Computed values

Q: What does r2SCAN+rVV10 give for the reaction HfCp(NMe2)3 → C11H22HfN3* + H* (by C-H scission; HfCp(NMe2)3 = (cyclopentadienyl)tris(dimethylamido)hafnium) at a full inhibitor layer of HCOOH (bound by HCOOH → CHO2* + ½ H2; 6.7 per nm²) on bare Cu(111) slab (1.48 nm² supercell) (remark: an unconfirmed saddle; the inhibitors move aside, over an unknown barrier)?
A: The Bader charge of the reacting Cu atom at the transition state is 0.07 e, the Bader charge of the reacting C atom at the transition state is 0.52 e and the Bader charge of the reacting H atom at the transition state is -0.14 e.